Computed values

Q: What does r²SCAN give for TaNbO$_{2}$Cl$_{4}$ [P-1]?
A: The high-frequency dielectric constant is 4.95.

Task: estimate the r²SCAN result for YBiWO$_{6}$ [C2].
Answer: high-frequency dielectric constant 4.93, lowest zone-center optical phonon frequency 5 cm⁻¹ and wavenumber of the highest vibrational mode at the Brillouin zone center with TO–LO splitting 904 cm⁻¹